First-principles data

Formula	Symmetry	Functional	Result
cubic TiSrO₃	Pm3̄m, #221	r²SCAN with spin-orbit coupling	split-off energy Δ_0 at the VBM in r²SCAN 0.019 eV; r2SCAN spin splitting at the valence band maximum 0.000 meV; linear spin-splitting coefficient at the valence band maximum (r2SCAN) 0.00 eV Å; relative weight of the Rashba component in the r2SCAN valence-band-edge spin texture 0.00 %; energy of the split-off conduction band above the conduction band edge with the r²SCAN meta-GGA 0.029 eV
chalcopyrite ZnSiAs₂	-	r²SCAN with spin-orbit coupling	split-off energy Δ_0 at the VBM in r²SCAN 0.284 eV; r2SCAN spin splitting at the valence band maximum 0.000 meV; linear spin-splitting coefficient at the valence band maximum (r2SCAN) 0.23 eV Å; relative weight of the Rashba component in the r2SCAN valence-band-edge spin texture 0.00 %; proportion of spin along one axis at the top of the valence band (r2SCAN meta-GGA) 50 %
tetragonal CdAg₂SiTe₄	I4̄2m, #121	r²SCAN with spin-orbit coupling	split-off energy Δ_0 at the VBM in r²SCAN 0.619 eV; r2SCAN spin splitting at the valence band maximum 0.000 meV; linear spin-splitting coefficient at the valence band maximum (r2SCAN) 0.23 eV Å; relative weight of the Rashba component in the r2SCAN valence-band-edge spin texture 0.00 %; CBM spin splitting (r2SCAN) 0.000 meV